First-principles data

CuSi₂ (No. 225) / OFR2 / electronic density of states near the Fermi level (within about 0.2 eV) 0.349 states/eV per atom / average electron speed at the Fermi level 11.04 10⁵ m/s
MgCd₂ZnS₂O₂ (No. 6) / MACE-MPA-0 (machine-learned potential) / modulus of rigidity (Hill average) 22.42 GPa / Young's modulus E in the Hill approximation 61.36 GPa / frequency of the highest optical mode at Γ in the computed cell 514.8 cm^-1 / energy relative to the composition-weighted average of MgCd₂ZnO₄ and MgCd₂ZnS₄ in their Pm forms -7.501 meV per atom / VRH Poisson's ratio 0.368 / polycrystalline longitudinal elastic wave velocity vl 4.856 km/s
Ta₂Ge (No. 139) / HSEsol (remark: without LO-TO splitting) / highest-frequency Γ mode without LO–TO splitting 204 cm^-1
Zn₂SiO₄ (No. 65) / WC / CBM effective mass 0.25 mₑ
Li7AgO4 (P-43m) / MS-PBEl / CBM effective mass 0.54 mₑ
YSc₂In₂N₅ (No. 44) / PET-OMat-S (machine-learned potential) / bulk modulus B0 167 GPa
Rh₅Cu (No. 123), at p = 4 GPa / DFT-PBEsol / cell volume per atom 13.0 Å³ per atom
HfTaAl₂ (No. 65) / SevenNet-0 (machine-learned potential) (remark: doubtful: it relaxed to a cell whose proportions differ from the given one's by over 8%) / modulus of rigidity (Hill average) 21.66 GPa / Young's modulus E in the Hill approximation 61.63 GPa / VRH Poisson's ratio 0.423 / polycrystalline longitudinal elastic wave velocity vl 4.083 km/s / shear sound speed (polycrystalline) 1.492 km/s / θD from the mean sound velocity 193.8 K
Pb₂Sb₂O₄BrCl (No. 38), -1.6% [001] uniaxial strain / sX-LDA / theoretical minimum direct energy gap 2.469 eV
chalcopyrite MgSiP₂, +3% [100] uniaxial strain / PET-OMat-S (machine-learned potential) / directionally averaged lattice thermal conductivity κL at room temperature 17.00 W/mK / κph(300 K) perpendicular to the c axis 17.64 W/mK / κph ∥ c at room temperature 15.74 W/mK / lattice thermal conductivity (κxx + κyy + κzz)/3 at room temperature with one isotope per element 17.32 W/mK
BaAgSi (P63/mmc) / PET-OMat-S (machine-learned potential) / second-order elastic constant C44 18.38 GPa / VRH Poisson's ratio 0.323 / polycrystalline longitudinal elastic wave velocity vl 3.503 km/s / shear sound speed (polycrystalline) 1.792 km/s / θD from the mean sound velocity 195.6 K
Ag₂FePbS₄ (No. 42) / DFT-PBEsol / ΔHf -0.22 eV atom⁻¹
Ca₂Zn₂OSe₂F₂ (No. 139) / DFT (r2SCAN) / cell volume per atom 16.1 Å³ per atom
Mg2CdCuS4 (R3m) / hybrid DFT (HSE06) / ΔHf -0.87 eV atom⁻¹
RhNiP (F-43m) / SOGGA / cell volume per atom 12.6 Å³ per atom
MnRh₂Al₃ (No. 123), +1.5% equibiaxial strain in (001) / HISS / cell volume per atom 13.9 Å³ per atom
Ba4ZnCuO6 (C2/m) / AM05 / highest spin moment of any atom 0.431 μB
Ba₂O₂Te (No. 12) / r2SCAN+D3(BJ)-ATM / ΔHf -2.04 eV atom⁻¹
CoNi2RhAl4 (Pmmm) / hybrid DFT (HSE06) / theoretical bandgap 0.00 eV
B20 FeSi / DFT-PBEsol / lowest q = 0 optical phonon frequency ν_opt (minus sign if imaginary) 212.6 cm^-1 / directionally averaged lattice thermal conductivity κL at room temperature 23.35 W/mK / lattice thermal conductivity (κxx + κyy + κzz)/3 at room temperature with one isotope per element 23.89 W/mK; vs experiment: thermal conductivity 10.13 W/(m K) (293 K)
SrRuGa (No. 129) / DFT-PBEsol / bulk modulus B0 44 GPa
Pb₄GeSn₃ (No. 35), +1.2% [001] uniaxial strain / DFT (r2SCAN) / lowest q = 0 optical phonon frequency ν_opt (minus sign if imaginary) 13.75 cm^-1
BaO₂ (No. 63) / DFT-PBEsol / bulk modulus B0 32 GPa; vs experiment: BaO2 (I4/mmm): bulk modulus 105 GPa
ZrCoNiSi₂ (No. 119), +2% axial strain along [001] at fixed cross-section / hybrid DFT (HSE06) / net spin moment 0.33 μ_B/atom